Within r²SCAN+rVV10 on r²SCAN geometries, the recoil ejection of F from the surface of initially bare Si(100), with buckled dimers (p(2×2)), then modified (added F: 8.5 per nm²) (kick along the outward normal to the F atom, which has 1 F-Si bond to the surface and is outermost, 1.18 nm² cell at 0 K) (remark: the same calculation in r2SCAN missed its lab check on differences between elements' cohesive energies) is found to have an energy to remove a neutral F atom to infinity without relaxation of 5.79 eV.
The recoil ejection of SiF3 from the surface of Si0.5Ge0.5(100)-(2×1), with one H on each dimer atom, then modified (H replaced by F: 6.5 per nm²) (entire SiF3 fragment knocked perpendicularly away from the surface, initially held by 1 Si–Ge bond with its Si atom 0.98 Å lower than the highest atom, lateral cell area 1.22 nm², 0 K) was studied in r²SCAN (remark: not checked against measurements), where its neutral SiF3 removal energy at frozen geometry equals 2.83 eV.
Within r²SCAN, the recoil ejection of O from the surface of SiO2(101) (α-cristobalite) with a surface Cl density of 4.9 nm⁻² (O recoil perpendicular to and away from the surface, site 1.87 Å below the outermost atom, 2 O–Si surface bonds, cell area 1.63 nm², 0 K) (remark: not checked against measurements) is found to have an energy to remove a neutral O atom to infinity without relaxation of 9.39 eV.
Within RPBE on r²SCAN geometries, the recoil ejection of Si from the surface of NH2- and NH-containing a-Si3N4 in a rearranged atomic configuration (Si recoil perpendicular to and away from the surface, site 3.29 Å below the outermost atom, 4 Si–N surface bonds, cell area 1.16 nm², 0 K) (remark: not checked against measurements; a learned potential made the glass) is found to have an energy to remove a neutral Si atom to infinity without relaxation of 13.73 eV.